Computed values

Compound & Symmetry & Theory & Remark & Calculated VBM–CBM gap [eV] \\
\hline
Pt3Zn2Sb (platinum zinc antimonide) & P-3m1 & HSE06 & doubtful: it relaxed to a cell whose proportions differ from the given one's by over 8% & 0.00 \\
MgIn2Se4 (magnesium indium selenide) & I-42m & WC & - & 0.99 \\
Al4P2AsSb & P3m1 & WC & - & 0.39 \\
ScRhPtAu intermetallic & Pmmm & rev-vdW-DF2 & - & 0.00 \\